1. LuRu3B2 [P6/mmm], r2SCAN structure: r2SCAN + SOC + Boltzmann transport with a constant mean free path (remark: the same calculation in r2SCAN missed its lab check) ordinary Hall coefficient R<sub>0</sub> at 295 K in a weak field parallel to a (negative for electron-like carriers) 0.086 ×10⁻¹⁰ m³/C, normal Hall coefficient at 295 K in a weak magnetic field parallel to c (negative for n-type conduction) 1.24 ×10⁻¹⁰ m³/C, 295 K ordinary Hall coeff. (low field, avg. over directions, − for electrons, + for holes) 0.472 ×10⁻¹⁰ m³/C
2. TiOsP [P-62m, no. 189], at the r2SCAN equilibrium geometry: r2SCAN + SOC + Boltzmann transport with a constant mean free path (remark: the same calculation in r2SCAN missed its lab check; a component's sign depends on the scattering that is assumed; so anisotropic that a polycrystal's value can lie far from the mean) ordinary Hall coefficient R<sub>0</sub> at 295 K in a weak field parallel to a (negative for electron-like carriers) -0.409 ×10⁻¹⁰ m³/C, normal Hall coefficient at 295 K in a weak magnetic field parallel to c (negative for n-type conduction) 8.35 ×10⁻¹⁰ m³/C, 295 K ordinary Hall coeff. (low field, avg. over directions, − for electrons, + for holes) 2.51 ×10⁻¹⁰ m³/C
3. HfGa [Pbcm, no. 57], crystal structure from r²SCAN, lattice constants ordered c < b < a: LAK + Boltzmann transport with a constant relaxation time (remark: the same calculation in r2SCAN missed its lab check on Hall coefficients for a constant mean free path; so anisotropic that a polycrystal's value can lie far from the mean) ordinary Hall coefficient R<sub>0</sub> at 295 K in a weak field parallel to a (negative for electron-like carriers) -5.83 ×10⁻¹⁰ m³/C, low-field ordinary Hall constant at 295 K for a field applied along the b direction (positive if hole-like) 1.49 ×10⁻¹⁰ m³/C, normal Hall coefficient at 295 K in a weak magnetic field parallel to c (negative for n-type conduction) -3.63 ×10⁻¹⁰ m³/C, 295 K ordinary Hall coeff. (low field, avg. over directions, − for electrons, + for holes) -2.66 ×10⁻¹⁰ m³/C
4. ZrRhGe [Pnma, no. 62], structure optimized with r2SCAN, axes chosen so that c > a > b: r2SCAN + Boltzmann transport with a constant relaxation time (remark: this method missed its lab check on Hall coefficients for a constant mean free path) ordinary Hall coefficient R<sub>0</sub> at 295 K in a weak field parallel to a (negative for electron-like carriers) -0.569 ×10⁻¹⁰ m³/C, low-field ordinary Hall constant at 295 K for a field applied along the b direction (positive if hole-like) 2.14 ×10⁻¹⁰ m³/C, normal Hall coefficient at 295 K in a weak magnetic field parallel to c (negative for n-type conduction) 1.58 ×10⁻¹⁰ m³/C, 295 K ordinary Hall coeff. (low field, avg. over directions, − for electrons, + for holes) 1.05 ×10⁻¹⁰ m³/C
5. NbOsTe<sub>4</sub> [Pmn2<sub>1</sub>, no. 31], relaxed using the r2SCAN functional, a the shortest axis and c the longest: r2SCAN + Boltzmann transport with a constant relaxation time (remark: this method missed its lab check on Hall coefficients for a constant mean free path; without dispersion, so weakly bound layers or chains may lie too far apart; so anisotropic that a polycrystal's value can lie far from the mean) ordinary Hall coefficient R<sub>0</sub> at 295 K in a weak field parallel to a (negative for electron-like carriers) 34.0 ×10⁻¹⁰ m³/C, low-field ordinary Hall constant at 295 K for a field applied along the b direction (positive if hole-like) 20.6 ×10⁻¹⁰ m³/C, normal Hall coefficient at 295 K in a weak magnetic field parallel to c (negative for n-type conduction) 18.5 ×10⁻¹⁰ m³/C, 295 K ordinary Hall coeff. (low field, avg. over directions, − for electrons, + for holes) 24.4 ×10⁻¹⁰ m³/C
6. ZrBe<sub>5</sub> [P6/mmm, no. 191], at the r2SCAN equilibrium geometry: LAK + Boltzmann transport with a constant mean free path (remark: the same calculation in r2SCAN missed its lab check) ordinary Hall coefficient R<sub>0</sub> at 295 K in a weak field parallel to a (negative for electron-like carriers) 5.83 ×10⁻¹⁰ m³/C, normal Hall coefficient at 295 K in a weak magnetic field parallel to c (negative for n-type conduction) 7.81 ×10⁻¹⁰ m³/C, 295 K ordinary Hall coeff. (low field, avg. over directions, − for electrons, + for holes) 6.49 ×10⁻¹⁰ m³/C
7. alpha-titanium silicon carbide, at the r2SCAN equilibrium geometry: r2SCAN + Boltzmann transport with a constant mean free path (remark: this method missed its lab check) ordinary Hall coefficient R<sub>0</sub> at 295 K in a weak field parallel to a (negative for electron-like carriers) -3.19 ×10⁻¹⁰ m³/C, normal Hall coefficient at 295 K in a weak magnetic field parallel to c (negative for n-type conduction) 2.11 ×10⁻¹⁰ m³/C, 295 K ordinary Hall coeff. (low field, avg. over directions, − for electrons, + for holes) -1.42 ×10⁻¹⁰ m³/C
8. lutetium tritelluride (LuTe<sub>3</sub>) [Cmcm, no. 63], relaxed using the r2SCAN functional, a the shortest axis and b the longest: r2SCAN + SOC + Boltzmann transport with a constant mean free path (remark: the same calculation in r2SCAN missed its lab check; without dispersion, so weakly bound layers or chains may lie too far apart; so anisotropic that a polycrystal's value can lie far from the mean; numerically unsure, as it hardly conducts in one direction) ordinary Hall coefficient R<sub>0</sub> at 295 K in a weak field parallel to a (negative for electron-like carriers) -2.13 ×10⁻¹⁰ m³/C, low-field ordinary Hall constant at 295 K for a field applied along the b direction (positive if hole-like) 0.057 ×10⁻¹⁰ m³/C, normal Hall coefficient at 295 K in a weak magnetic field parallel to c (negative for n-type conduction) -13.3 ×10⁻¹⁰ m³/C, 295 K ordinary Hall coeff. (low field, avg. over directions, − for electrons, + for holes) -5.11 ×10⁻¹⁰ m³/C
9. LiHg<sub>3</sub> [P6<sub>3</sub>/mmc, no. 194], at the r2SCAN equilibrium geometry: HSE06 + Boltzmann transport with a constant relaxation time (remark: the same calculation in r2SCAN missed its lab check on Hall coefficients for a constant mean free path) ordinary Hall coefficient R<sub>0</sub> at 295 K in a weak field parallel to a (negative for electron-like carriers) -1.18 ×10⁻¹⁰ m³/C, normal Hall coefficient at 295 K in a weak magnetic field parallel to c (negative for n-type conduction) -1.04 ×10⁻¹⁰ m³/C, 295 K ordinary Hall coeff. (low field, avg. over directions, − for electrons, + for holes) -1.13 ×10⁻¹⁰ m³/C
10. ZrPtGe [Pnma, no. 62], structure optimized with r2SCAN, axes chosen so that c > a > b: r2SCAN + Boltzmann transport with a constant mean free path (remark: this method missed its lab check; its Fermi surface is small, so slight doping could change this greatly; the bands' parts of the mean Hall coefficient nearly cancel, so unequal scattering could change even its sign) ordinary Hall coefficient R<sub>0</sub> at 295 K in a weak field parallel to a (negative for electron-like carriers) -227 ×10⁻¹⁰ m³/C, low-field ordinary Hall constant at 295 K for a field applied along the b direction (positive if hole-like) 44.6 ×10⁻¹⁰ m³/C, normal Hall coefficient at 295 K in a weak magnetic field parallel to c (negative for n-type conduction) 119 ×10⁻¹⁰ m³/C, 295 K ordinary Hall coeff. (low field, avg. over directions, − for electrons, + for holes) -21.1 ×10⁻¹⁰ m³/C
11. LaGeI [P-3m1, no. 164], at the r2SCAN equilibrium geometry: r2SCAN + Boltzmann transport with a constant mean free path (remark: this method missed its lab check; without dispersion, so weakly bound layers or chains may lie too far apart; so anisotropic that a polycrystal's value can lie far from the mean; numerically unsure, as it hardly conducts in one direction) ordinary Hall coefficient R<sub>0</sub> at 295 K in a weak field parallel to a (negative for electron-like carriers) -31.1 ×10⁻¹⁰ m³/C, normal Hall coefficient at 295 K in a weak magnetic field parallel to c (negative for n-type conduction) -16.8 ×10⁻¹⁰ m³/C, 295 K ordinary Hall coeff. (low field, avg. over directions, − for electrons, + for holes) -26.3 ×10⁻¹⁰ m³/C
12. HfNi4As2 [P42/mnm], r2SCAN structure: r2SCAN + SOC + Boltzmann transport with a constant mean free path (remark: the same calculation in r2SCAN missed its lab check) ordinary Hall coefficient R<sub>0</sub> at 295 K in a weak field parallel to a (negative for electron-like carriers) 0.780 ×10⁻¹⁰ m³/C, normal Hall coefficient at 295 K in a weak magnetic field parallel to c (negative for n-type conduction) -0.517 ×10⁻¹⁰ m³/C, 295 K ordinary Hall coeff. (low field, avg. over directions, − for electrons, + for holes) 0.348 ×10⁻¹⁰ m³/C
13. Al2CuMg [Cmcm], r2SCAN structure, axes a < c < b: HSE06 + Boltzmann transport with a constant relaxation time (remark: the same calculation in r2SCAN missed its lab check on Hall coefficients for a constant mean free path) ordinary Hall coefficient R<sub>0</sub> at 295 K in a weak field parallel to a (negative for electron-like carriers) 1.02 ×10⁻¹⁰ m³/C, low-field ordinary Hall constant at 295 K for a field applied along the b direction (positive if hole-like) 1.75 ×10⁻¹⁰ m³/C, normal Hall coefficient at 295 K in a weak magnetic field parallel to c (negative for n-type conduction) 2.39 ×10⁻¹⁰ m³/C, 295 K ordinary Hall coeff. (low field, avg. over directions, − for electrons, + for holes) 1.72 ×10⁻¹⁰ m³/C
14. Hf2Zn [I4/mmm], r2SCAN structure: HSE06 + Boltzmann transport with a constant relaxation time (remark: the same calculation in r2SCAN missed its lab check on Hall coefficients for a constant mean free path) ordinary Hall coefficient R<sub>0</sub> at 295 K in a weak field parallel to a (negative for electron-like carriers) -2.92 ×10⁻¹⁰ m³/C, normal Hall coefficient at 295 K in a weak magnetic field parallel to c (negative for n-type conduction) -1.86 ×10⁻¹⁰ m³/C, 295 K ordinary Hall coeff. (low field, avg. over directions, − for electrons, + for holes) -2.57 ×10⁻¹⁰ m³/C
15. W<sub>2</sub>CoB<sub>2</sub> [Immm, no. 71], relaxed using the r2SCAN functional, a the shortest axis and c the longest: HSE06 + Boltzmann transport with a constant relaxation time (remark: the same calculation in r2SCAN missed its lab check on Hall coefficients for a constant mean free path; the mean Hall coefficient's sign depends on the scattering that is assumed) ordinary Hall coefficient R<sub>0</sub> at 295 K in a weak field parallel to a (negative for electron-like carriers) 0.138 ×10⁻¹⁰ m³/C, low-field ordinary Hall constant at 295 K for a field applied along the b direction (positive if hole-like) -1.63 ×10⁻¹⁰ m³/C, normal Hall coefficient at 295 K in a weak magnetic field parallel to c (negative for n-type conduction) 1.35 ×10⁻¹⁰ m³/C, 295 K ordinary Hall coeff. (low field, avg. over directions, − for electrons, + for holes) -0.046 ×10⁻¹⁰ m³/C
16. pyrite-type palladium diantimonide, at the r2SCAN equilibrium geometry: r2SCAN + Boltzmann transport with a constant mean free path (remark: this method missed its lab check; the bands' parts of the mean Hall coefficient nearly cancel, so unequal scattering could change even its sign) ordinary Hall coefficient for ω<sub>cτ</sub> ≪ 1 at 295 K (R<sub>H</sub> < 0 for electrons) 7.35 ×10⁻¹⁰ m³/C